Simulation summary

compound	symmetry	system	method	remark	result
Ba-substituted Ruddlesden-Popper Sr2TiO4 (2 Ba on Sr sites per 4 f.u.)	-	lowest arrangement found, stress-free, space group Pmma, the ideal Ruddlesden-Popper cell's axes a ≤ b, single domain at 0 K and fixed strain	r2SCAN+rVV10 with PBEsol's Born charges and ε∞	this method missed its lab check	smallest eigenvalue of the static dielectric tensor 20.4; middle principal value of the diagonalised static permittivity tensor 103; static relative permittivity εr (maximum principal value) 111
the gas-phase reaction WOF4(OMe2) → WOF4 + Me2O	-	-	a collision-limit estimate on r2SCAN-D4//PBE0-D3(BJ)	not checked against measurements	common logarithm of an upper bound on the high-pressure-limit rate constant in s⁻¹ at 200 °C 8.6; common logarithm of an upper bound on the high-pressure-limit rate constant in s⁻¹ at 300 °C 10.2; common logarithm of an upper bound on the high-pressure-limit rate constant in s⁻¹ at 400 °C 11.3
rhombohedral yttrium oxide fluoride	R-3m, no. 166	S replacing F	r2SCAN with HSE06 band edges	an unsure finite-size correction; the host's gap may be too narrow; this method missed its lab check	E(+5/+1) - E_VBM 1.90 eV; E_CBM - E(+5/+1) 4.74 eV
clean Cu(100)	-	ordered monolayer of the amine C4H11N (R-NH2 → RNH2*, R = butyl), 4.51 molecules per nm², 2 per cell	optB88-vdW on rev-vdW-DF2 geometries	not checked against measurements; not every molecule is bonded to the surface	ΔE_rxn per molecule (vs uncoated surface + gas, negative if favourable) -1.09 eV
gaseous TaCl5(CO)⁺	-	doublet, cation of: carbonylpentachlorotantalum	ωB97X-D3(BJ)	-	maximum Hirshfeld spin population on a single Cl atom 0.50; unpaired spin population on the carbon monoxide ligand from Hirshfeld analysis 0.00
vacuum-separated ZrO2 (011) slab containing 8 cation planes and constructed from the antipolar orthorhombic structure (space group Pbca)	-	indexed on a 10.1 × 5.3 × 5.1 Å cell, with 6 H2O taken up on each face per 74 Å² cell	LDA on r2SCAN+rVV10 geometries	not checked against measurements	energy with respect to the bulk monoclinic (P21/c) phase and isolated H2O at 0 K -114.2 meV per cation; bulk energy of the parent phase with respect to monoclinic P21/c bulk 26.4 meV per cation
the gas-phase dissociation PGMEA⁻ (in loosely held pieces) → CH3OCH2CH(CH3)OCO⁻ + CH3	-	parent molecule: 1-methoxy-2-propyl acetate	ωB97M-V//ωB97X-D3(BJ)	not checked against measurements; the ion is at best metastable	reaction energy for dissociation at 0 K 2.34 eV
a-HfO2 with an areal fluorine density of 6.7×10¹⁴ cm⁻²	-	etch step *HfF4 + HF(g) → *HfF4-F + H (on 1 O) (HF splitting its H-F bond), at a site where one Hf atom starts bonded to O at 1.96, O at 2.03, O at 2.03, F at 2.16, F at 2.18, F at 2.25, F at 2.43 Å, 1.19 nm² cell	r2SCAN+rVV10	one patch of a glass that a learned potential made; one site of one small amorphous model; the saddle covers only a later part of the step; the surface is metastable, as it has a lower form	atomic charge of the reacting Hf atom at the transition state from Bader analysis 2.77 e; atomic charge of the reacting O atom at the transition state from Bader analysis -1.35 e; atomic charge of the reacting F atom at the transition state from Bader analysis -0.75 e; atomic charge of the reacting H atom at the transition state from Bader analysis 0.67 e
amorphous In-Zn mixed oxide with a molar In-to-Zn ratio of 1:1	-	Zn atom (bonded to 4 O at 1.93 to 2.02 Å) (the higher in coupling of 2 such), defect-free, quenched sample 1	r2SCAN with semicore states	such values missed their lab check; a learned potential made the glass	C_Q (e²qQ/h) of ⁶⁷Zn 15.5 MHz
pseudomorphic Fe on Pt(110)	-	-	r2SCAN+rVV10	-	misfit strain εm, fcc (110) reference at equal volume per atom (tensile positive) 9.1 %
gallium mononitride	-	vacancy on the Ga sublattice adjacent to the F interstitial, charge +1, spin 3/2, about C3v symmetry, nucleus: N with 3 Ga at 1.92 to 1.93 Å, with the most spin, mean of 3 alike	DFT-HSE06	a state with opposed spins is lower; the ground state is unsure	¹⁴N HFC principal value Aii (lowest in magnitude) -1.51 MHz; nitrogen-14 hyperfine interaction tensor eigenvalue with the middle absolute value -1.54 MHz; largest-magnitude principal component of the nitrogen-14 hyperfine interaction 38.6 MHz; core-polarization contribution to the ¹⁴N isotropic hyperfine coupling constant -13.6 MHz
HexSH adsorbed on bare β-Mo2N(001)	-	coverage 0.69 per nm², intact	vdW-DF2	the same calculation in r2SCAN+rVV10 missed its lab check; the surface is metastable, as it has a lower form; at best metastable, as a reacted form is lower in r2SCAN+rVV10	Ead (negative values indicate attraction to the surface) -1.18 eV
gaseous ZnMe(NiPr2)	-	name: (diisopropylamido)(methyl)zinc	B2GP-PLYP-D3(BJ)//ωB97X-D3(BJ)	not checked against measurements	vertical ionization energy 7.28 eV; first adiabatic ionization energy 7.04 eV
a-InGaZnO4 cooled at a rate of 3 × 10¹² K/s	-	nearest metal to an H on metal at an O vacancy holding two H (charge 0)	r2SCAN ΔSCF	not checked against measurements; a learned potential made the glass	mean Zn 2p core-level binding-energy shift over 4 Zn sites (relative to the Zn mean in the defect-free film) 0.10 eV; Zn 2p BE shift vs. the defect-free film's Zn mean (lowest of 4 Zn sites) -0.07 eV; Eb(Zn 2p, highest of 4 Zn sites) − Eb(Zn 2p, defect-free film mean) 0.20 eV; 1σ scatter in ΔEB(Zn 2p) over 4 sites where the atom is Zn 0.13 eV
bare Ru(0001)	-	bis(ethylcyclopentadienyl)ruthenium adsorbed on a full inhibitor layer of isopropanol (bound by iPrOH → C3H7O* + ½ H2; 3.8 per nm²), 1.57 nm² cell	transition-state theory on r2SCAN+rVV10	not checked against measurements; with estimated vibrations	log10(k_des/s⁻¹) for molecular desorption at 150 °C 12.0
gaseous WO2Me	-	name: methyldioxotungsten	ωB97M-V without VV10//ωB97X-D3(BJ)	-	permanent electric dipole moment 4.02 D
gas-phase reaction Hf(NEt2)(OMe)3 → HfH(OMe)3 + EtN=CHMe	-	-	PBE0-D3(BJ)	not checked against measurements	molar enthalpy of reaction, Δ_rH_m, at 298 K 171.0 kJ mol⁻¹; reaction entropy change at 298 K, 1 bar 173 J/(mol K)
a shorted capacitor of polar (Pca21) HfO2 (001) between Si-ended WSi2(001) electrodes	-	8 cation planes thick, tetragonal WSi2 strained to fit the film, abrupt single-domain model, polarization counted from cubic fluorite	RPBE on r2SCAN+rVV10 geometries	not checked against measurements	E⊥ in the film (normal to the film plane, negative if opposing P) 3.7 MV/cm
aqueous oxidation of the Si-Si bond of SiH-Si across the dimer of a nine-atom cage cut from Si(100) and capped with H (a cluster model of silicon) by H2O2	-	3 further explicit waters, etchant at 1 mol/L, an alternative to the lowest path found, one-step oxidation	ωB97M-V/SMD//B3LYP-D4	this method missed its lab check	activation free energy at 25 °C (largest rise from the reactants or any earlier minimum) 133.8 kJ mol⁻¹
process PH2Cl(g) + e⁻ → PH2(g) + Cl⁺(g) + 2e⁻	-	-	CCSD(T)//ωB97X-D3(BJ)	not checked against measurements	thermochemical threshold at 0 K 16.15 eV
one Zn dopant at a first-layer Mo lattice site of the Mo(110) slab	-	-	rev-vdW-DF2	this method missed its lab check on pure metals	E_f(Zn_Mo) with respect to solid Zn and Mo -0.55 eV; energy change on moving the impurity to this site from an equivalent site 4.4 Å below the surface -1.07 eV
free-standing InSe monolayer with Bi at the In site	-	-	rev-vdW-DF2	-	lowest-energy charge state for a mid-gap Fermi level 0.00 e
La,Al-codoped polar orthorhombic (Pca2_1) ZrO2 with La on 3.12% and Al on 3.12% of the cation sites and compensating vacancies on 1.56% of the O sites	-	stress-free, one quasi-random Zr30LaAlO63 cell, uniform polarization reversal through the tetragonal structure	DFT-PBEsol	the same calculation in r2SCAN+rVV10 missed its lab check; real films switch at far lower fields	forward intrinsic coercive field (maximum-slope estimate from the switching path) 8.1 MV/cm; intrinsic coercive field for backward switching, from the steepest slope of the energy path 5.7 MV/cm
amorphous In-Zn mixed oxide with a molar In-to-Zn ratio of 1:3	-	Zn atom (neighbours O at 1.95, 1.98 and 2.04 Å; nearest metal Zn at 2.81 Å; 1.84 Å from the defect) with the most spin in its sphere at an O vacancy (charge +1; the missing O was bonded to 2 In and 2 Zn; nearest metals Zn at 1.8 Å, In at 2.1 Å, Zn at 2.2 Å, In at 2.9 Å and Zn at 3.0 Å)	DFT-r2SCAN	not checked against measurements; a learned potential made the glass; it may ionize in a larger cell; the isotropic part lacks core polarization; this form is never the stable one in HSE06	isotropic part of the ⁶⁷Zn hyperfine interaction 294 MHz; principal value of A(⁶⁷Zn) with the smallest magnitude 285 MHz; principal ⁶⁷Zn hyperfine coupling constant of intermediate magnitude 286 MHz; largest-magnitude principal value of the ⁶⁷Zn hyperfine tensor 310 MHz
gas-phase dissociation La(OMe)⁻ → La⁻ + OCH3	-	-	ωB97M-V//ωB97X-D3(BJ)	not checked against measurements; an atom's spin-orbit lowering may be too small	reaction energy for dissociation at 0 K 5.02 eV
the gas-phase dissociation ZrCp(NMe2) → Zr(NMe2) + Cp	-	-	ωB97M-V//ωB97X-D3(BJ)	not checked against measurements; a ground state's spin is unsure	bond dissociation energy (BDE) at 0 K 4.37 eV
a-SiCN:H with 39 at.% H (modeled as Si36N22C28H54)	-	reaction Si-C + NH3 → Si-NH2 + H-C of one molecule with one Si-C bond, at one 1.96 Å bond picked for a low transition state, with the attacked Si bonded to 1 N and 3 C, and the leaving C to 1 H and 3 Si at angles of 102°, 111° and 121° to the bond	transition-state theory on r2SCAN+rVV10	not checked against measurements; the glass is a bond-switching model; no tunnelling or back reaction	log10(A/s⁻¹) at 900 °C (ZPE term included in A) 11.4
aqueous [Hf(C3H2O4)(OH)2(H2O)4]	-	dodecahedral, singlet, ligand bound by 2 carboxyl O; ligand, in any protonation state: malonate	B3LYP-D4/C-PCM with 12 explicit outer waters	-	average bond distance between Hf and the carboxyl O of the ligand 2.167 Å; mean bond length ⟨Hf–OH⟩ 2.101 Å; mean hafnium–oxygen distance for inner-sphere water ligands 2.341 Å; number of hydrogen bonds donated to outer-sphere water molecules 9; H-bond count with outer waters (solute as acceptor) 8
Cl substituting for Ru at the Σ3 (112)[1-10] symmetric tilt grain boundary in CsCl-type RuAl	-	most stable site, one solute atom per 0.87 nm²	DFT-r2SCAN	the host has moments that may be an artifact	d_min(Cl-Ru) at the Cl solute 2.41 Å; d_min(Cl-Al) at the Cl solute 2.43 Å; Bader charge of the chlorine solute -0.86 e; Voronoi volume of the Cl solute 14.9 Å^3
a-Al2O3 with an OH site density of 7.2 sites/nm²	-	reaction AlMe3 → AlMe2* + Me* (AlMe3 = trimethylaluminium), 1.11 nm² cell	optB88-vdW//r2SCAN+rVV10	r2SCAN+rVV10 missed its lab check on barriers; includes a surface proton's move; one patch of a glass that a learned potential made; other bonds change too; the slab has a lower form	ΔE‡ (from the adsorbed state) 0.60 eV
4H-carborundum	P63mc, no. 186	Cl replacing C adjacent to a vacancy on the Si sublattice, 4H polytype, charge +1, spin 1, on the hexagonal site of Si and the quasi-cubic site of C, about Cs symmetry, nucleus: C with 3 Si at 1.82 to 1.83 Å, 3.33 Å from the atom with the most spin	r2SCAN on HSE06 geometries	-	Voronoi spin population of the atom 0.433 electrons
the gas-phase ion-pair formation e⁻ + SiH(NH2)2 → SiH(NH2)⁺ + NH2⁻ + e⁻	-	-	PBE0-D3(BJ)//ωB97X-D3(BJ)	not checked against measurements	thermochemical threshold at 0 K 10.66 eV